{"formula": "Fe4Co5Ni", "sg": "P4/mmm", "xc": "EAM (force field)", "remark": "without LO-TO splitting", "highest phonon wavenumber at q = 0 (without LO–TO splitting) [cm⁻¹]": 288}
{"formula": "Sc2CF2", "sg": "P-3m1", "xc": "SevenNet-l3i5 (machine-learned potential)", "remark": "without LO-TO splitting", "highest phonon wavenumber at q = 0 (without LO–TO splitting) [cm⁻¹]": 504}
{"formula": "LaNi2PbSi", "sg": "I4mm, No. 107", "xc": "PET-OMat-S (machine-learned potential)", "remark": "without LO-TO splitting", "highest phonon wavenumber at q = 0 (without LO–TO splitting) [cm⁻¹]": 338}
{"formula": "PtAu7", "sg": "Fm-3m", "xc": "PET-OMat-S (machine-learned potential)", "remark": "without LO-TO splitting", "highest phonon wavenumber at q = 0 (without LO–TO splitting) [cm⁻¹]": 148}